Computed values

r2SCAN run on Ba2SrH3O3Br3 (space group R3), [11-20] axis strained uniaxially by +1% finished: theoretical Eg^dir = 4.833 eV
r2SCAN run on In7PAs6 (space group R3m), [11-20] axis strained uniaxially by +1% finished: mean transverse strain ε_trans = -0.275 %